When AlTaO4 (aluminum tantalate) [Cmc2_1, No. 36] is calculated with PBEsol (remark: doubtful), the effective mass of electrons is 2.17 mₑ.
When Al6PAs2Sb3 [P3m1, No. 156] is calculated with PBEsol (remark: doubtful), the effective mass of electrons is 0.36 mₑ.
When a sheet of Bi2BrICl4 is calculated with RPBE, the effective mass of electrons is 0.73 mₑ.
We ran PBE on BaHgGeSe4 [Ama2, No. 40] (sheared by +5.4% between the [001] and [010] axes) and found that its effective mass of electrons is 0.51 mₑ.
When PbZnSe2 [Cm] is calculated with mBJ, the effective mass of electrons is 0.21 mₑ.
When MgHgZn3S5 (magnesium mercury zinc sulfide) [R3m, No. 160] is calculated with PBEsol, the effective mass of electrons is 0.15 mₑ.
We ran PBE on Sc7InN8 [P2/m] (-1.5% biaxial strain in the (001) plane) (remark: doubtful) and found that its effective mass of electrons is 0.26 mₑ.
When Sc2GaAlO6 (scandium gallium aluminum oxide) [P-6m2, No. 187] (-2.25% axial strain along [1-100] at fixed cross-section) is calculated with SCAN, the effective mass of electrons is 0.59 mₑ.